Simulation summary

With HSE06-D3(BJ)//r²SCAN+rVV10 with a CCSD(T) cluster correction, we obtain for the etch step (*O)SiF3 + HF(g) + H2O(g) → *OH + H2O(g) + SiF4(g) (HF breaking the last Si-O back bond, with H2O as the proton's relay; once the site has reacted with 1 HF) on a-SiO2 with 4.1 F atoms/nm² (surface Si with pre-reaction bonds to F of 1.56, 1.57 and 1.57 Å and to O of 1.61 Å, of which the 1.61 Å one breaks, lateral cell area 1.45 nm²) (remark: r2SCAN+rVV10 missed its lab check on barriers; one patch of a glass that a learned potential made; one site of one small amorphous model; the saddle may be that of another motion; the surface is metastable, as it has a lower form) an activation barrier (from the adsorbed state) of 0.61 eV, a transition-state energy (relative to the separated reactants) of -0.18 eV, a reverse barrier (from the adsorbed products) of 0.91 eV and an overall barrier (largest rise from any state to a later one, desorption included) of 0.91 eV. Calculations on the reaction Ge-H* + AlMe3 → Ge-Me* + AlHMe2 (ligand's swap with surface hydrogen) on H-passivated Ge(100)-(2×1), each dimer atom bonded to one H (1.28 nm² simulation cell) with HSE06-D3(BJ)//r²SCAN+rVV10 (remark: not checked against measurements) yield an activation barrier (from the adsorbed state) of 1.04 eV, a transition-state energy (relative to the separated reactants) of 0.33 eV, a reverse barrier (from the adsorbed products) of 0.96 eV and an overall barrier (largest rise from any state to a later one, desorption included) of 1.04 eV. With r²SCAN+rVV10, we obtain for the etch step (*Si)2(*SiH)SiI + HI(g) → (*Si)(*SiH)SiI2 + *SiH (HI breaking the Si-Si back bond) on hydrogen-passivated Si(100)-2×1 surface with one hydrogen atom on each dimer atom (lateral cell size: 1.18 nm²) (remark: this method missed its lab check on barriers; a lower path may exist) an activation barrier (from the adsorbed state) of 1.58 eV, a transition-state energy (relative to the separated reactants) of 1.38 eV, a reverse barrier of 0.38 eV and an overall barrier (largest rise from any state to a later one) of 1.58 eV.